Computed values

G0W0 from r2SCAN predicts that PbMn2O6 in P-31m (start: r²SCAN) has a band gap by G0W0 from r2SCAN of 1.65 eV, a least direct gap within one spin by G0W0 from r2SCAN of 1.89 eV, a splitting of the conduction edge between the spins by G0W0 from r2SCAN of 0.00 eV and a splitting of the valence edge between the spins by G0W0 from r2SCAN of 0.00 eV. G0W0 from r2SCAN gives MnTiO4 in P-42_1m (start: r²SCAN) a band gap by G0W0 from r2SCAN of 2.12 eV, a least direct gap within one spin by G0W0 from r2SCAN of 2.32 eV, a splitting of the conduction edge between the spins by G0W0 from r2SCAN of 0.00 eV and a splitting of the valence edge between the spins by G0W0 from r2SCAN of 0.00 eV. G0W0 from r2SCAN gives MnCrHfO7 in P-3 (start: r²SCAN) a band gap by G0W0 from r2SCAN of 3.73 eV, a least direct gap within one spin by G0W0 from r2SCAN of 3.79 eV, a splitting of the conduction edge between the spins by G0W0 from r2SCAN of 0.06 eV and a splitting of the valence edge between the spins by G0W0 from r2SCAN of 0.49 eV. G0W0 from r2SCAN gives vanadium tetrafluoride in P2_1/c (start: r²SCAN) a band gap by G0W0 from r2SCAN of 3.97 eV, a least direct gap within one spin by G0W0 from r2SCAN of 4.02 eV, a splitting of the conduction edge between the spins by G0W0 from r2SCAN of 0.00 eV and a splitting of the valence edge between the spins by G0W0 from r2SCAN of 0.00 eV. G0W0 from r2SCAN predicts that nickel metavanadate in C2/c (start: r²SCAN) has a band gap by G0W0 from r2SCAN of 3.64 eV, a least direct gap within one spin by G0W0 from r2SCAN of 3.68 eV, a splitting of the conduction edge between the spins by G0W0 from r2SCAN of 0.00 eV and a splitting of the valence edge between the spins by G0W0 from r2SCAN of 0.00 eV.